{"compound": "TiMoCo4", "space_group": "F-43m", "method": "LDA", "density of states within about 0.2 eV of the Fermi level [states/eV per atom]": 1.750, "largest spin moment on one atom [μB]": 0.000}
{"compound": "strontium niobium titanium oxide (Sr2NbTiO6)", "space_group": "I4/m, #87", "method": "SCAN", "density of states within about 0.2 eV of the Fermi level [states/eV per atom]": 0.216}
{"compound": "tantalum niobium nitride (TaNb3N4)", "space_group": "Pm, #6", "system": "-1% uniaxial strain along [010]", "method": "r2SCAN", "density of states within about 0.2 eV of the Fermi level [states/eV per atom]": 0.272}
{"compound": "A15 Ta3Au", "space_group": "Pm-3n", "system": "-1.5% biaxial strain in the (110) plane", "method": "WC", "density of states within about 0.2 eV of the Fermi level [states/eV per atom]": 1.334}
{"compound": "WP", "space_group": "F-43m", "method": "WC", "density of states within about 0.2 eV of the Fermi level [states/eV per atom]": 1.411, "mean Fermi velocity [10⁵ m/s]": 3.372}
{"compound": "barium tin nitride (BaSnN3)", "space_group": "Pm-3m, #221", "method": "PW91", "density of states within about 0.2 eV of the Fermi level [states/eV per atom]": 1.206}
{"compound": "FeNiP2I2", "space_group": "Pm, #6", "system": "at 6 GPa", "method": "r2SCAN", "density of states within about 0.2 eV of the Fermi level [states/eV per atom]": 0.471}
{"compound": "manganese iron vanadium oxide (Mn2FeVO6)", "space_group": "P4/mmm, #123", "method": "PBEsol", "density of states within about 0.2 eV of the Fermi level [states/eV per atom]": 0.293, "spin polarisation near the Fermi level [%]": -57.04, "largest spin moment on one atom [μB]": 4.419}
{"compound": "A15 Nb3In", "method": "LAK", "density of states within about 0.2 eV of the Fermi level [states/eV per atom]": 1.383}
{"compound": "1T-PtSe2", "space_group": "P-3m1, #164", "system": "+3% biaxial strain in the (0001) plane", "method": "r2SCAN+D3(BJ)", "density of states within about 0.2 eV of the Fermi level [states/eV per atom]": 0.190, "energy relative to the unstrained cell [meV/atom]": 19.22, "mean in-plane stress, positive in tension [GPa]": 5.010}
{"compound": "copper tin zinc oxide (CuSn2ZnO4)", "space_group": "P4mm, #99", "system": "at 8 GPa", "method": "r2SCAN", "density of states within about 0.2 eV of the Fermi level [states/eV per atom]": 0.200}
{"compound": "tungsten chromium oxide (WCrO6)", "space_group": "P4/mmm, #123", "method": "PBE", "density of states within about 0.2 eV of the Fermi level [states/eV per atom]": 0.430}